Calculations on substitutional Ag solute on the Cu site at a coherent (111) twin boundary in cubic copper (Fm-3m) with r2SCAN yield a Bader charge of Ag at the site nearest the fault plane of -0.17 e, a nearest-neighbour distance of Ag at the site closest to the fault plane of 2.585 Å, a Q_Bader(Ag), far from the fault of -0.17 e, a dNN(Ag) far from the fault of 2.584 Å and a V_rel (far from the fault) of 6.3 Å^3.

Calculations on Bi6 cluster on Ti(0001) (best structure from the search, no reaction with the substrate) with RPBE (remark: the same calculation in r2SCAN+rVV10 missed its lab check; a larger cell may hold a lower, longer shape; the slab's magnetism may be an artefact) yield a −E_form per atom of the adsorbed cluster, relative to isolated adatoms (positive = stable) of -0.03 eV, a detachment energy of one atom to an isolated adatom of -0.07 eV, an Eb/n relative to isolated gas-phase atoms (positive = bound) of 3.57 eV, a fragmentation energy into adsorbed clusters of 4 and 2 atoms of -0.22 eV and a fragmentation energy into adsorbed clusters of 3 and 3 atoms of -0.39 eV.

Calculations on gold on the zinc site in wurtzite zinc(II) oxide (P6_3mc) (orientationally averaged, 1×10²⁰ cm⁻³ defects in the -1 charge state, Au displaced from the lattice site on relaxation, without phonon–carrier scattering) with PBEsol (partly with r2SCAN force constants) + T-matrix and Boltzmann transport (remark: the same calculation in r2SCAN missed its lab check on dopants that give free carriers; the defect's scattering is probably a little low) yield a phonon thermal conductivity at 200 K of 31.1 W/mK, a phonon thermal conductivity at 400 K of 17.8 W/mK and a phonon thermal conductivity at 600 K of 12.3 W/mK.

Calculations on an O atom (bonded to 3 In and 1 Zn at 1.97 to 2.16 Å) in amorphous mixed oxide of indium, gallium and zinc in the atomic proportions 4:1:1 (quenched sample no. 3, free of defects) with r2SCAN (remark: such values missed their lab check; a learned potential made the glass) yield an oxygen-17 quadrupolar coupling C_Q of 2.06 MHz and a η (EFG) of 0.89.

With transition-state theory on ωB97M-V//r2SCAN+rVV10, we obtain for the reaction [CHO2]* + HfCp(NMe2)3 → NMe2* + [CHO2]Hf(C5H5)(NMe2)2* (HfCp(NMe2)3 = (cyclopentadienyl)tris(dimethylamido)hafnium) at a full inhibitor layer of HCOOH (bound by HCOOH + OH* → CHO2* + H2O; 6.7 per nm²), less one molecule per cell, on amorphous HfO2 film surface with an areal OH density of 6.7/nm² (1.19 nm² periodic slab, gas held at 10 Pa) (remark: not checked against measurements; from a constrained structure, not a true saddle; one patch of a glass that a learned potential made; the top may be a constrained point on the way into the layer; with estimated vibrations) an Arrhenius activation energy of the surface reaction starting from the adsorbed state at 250 °C of 0.56 eV, a log10[k(250 °C)/s⁻¹] for the adsorbed precursor state reacting of 2.7, a log10 kr (reverse reaction, kr in s⁻¹) at 250 °C of 5.1 and a log10 of the one-way (forward) rate per site in s⁻¹ at 250 °C, with no reverse reaction of -2.0.

With LAK on r2SCAN geometries, we obtain for an O atom (bonded to 2 In, 1 Ga and 1 Zn; 3.10 Å from the defect) at an O vacancy holding one H (charge +1; as H on metal; the missing O was bonded to 2 In and 1 Ga; nearest metals Ga at 1.9 Å, In at 2.1 Å, In at 2.7 Å, In at 3.5 Å and In at 3.6 Å) in InGaZnO4 in the amorphous state (remark: such values missed their lab check; a learned potential made the glass) an oxygen-17 quadrupolar coupling C_Q of 2.00 MHz.

Calculations on the (0001) intrinsic stacking fault with ...ABABCACA... stacking in hexagonal cadmium(II) sulfide (P6_3mc) (in-plane biaxial strain of −2% (negative = compressive), periodic array with 48 Å spacing) with TASK on r2SCAN geometries (remark: not checked against measurements) yield a calculated BGN of 0.019 eV, a VBM shift relative to the perfect crystal of 0.004 eV and a conduction band minimum relative to that of the pristine bulk of -0.015 eV.

Calculations on polar orthorhombic (Pca21) ZrO2 with La on 6.25% of the cation sites and compensating vacancies on 1.56% of the O sites ((111) film at 0% biaxial strain, one quasi-random Zr30La2O63 cell, single domain, axis 1 the long one and 3 along the polarization as counted from fluorite) with r2SCAN (remark: not checked against measurements) yield a stiffness coefficient C11 of 318 GPa, a stiffness coefficient C22 of 352 GPa, a stiffness coefficient C33 of 356 GPa, a stiffness coefficient C23 of 120 GPa, a stiffness coefficient C13 of 98 GPa and a stiffness coefficient C12 of 123 GPa.